Computed values

BiK2Rb4As (P-6m2, No. 187); r2SCAN with spin–orbit coupling; r2SCAN+SOC band gap: 0.08 eV
CeNCl (R-3m, No. 166); r2SCAN with spin–orbit coupling; r2SCAN+SOC band gap: 1.16 eV